vdW-DF3-opt1 run on PdBa2Ge in R3m, no. 160 finished: calculated energy gap = 0.00 eV
HSE06+D3(BJ) run on Zr2Sn3S5Se5 in P1, Cl substituting for S (site 1 of 5), 1 in 10 finished: calculated widest DOS gap near the Fermi level EF = 0.450 eV, calculated electronic gap between occupied and empty levels = 0.000 eV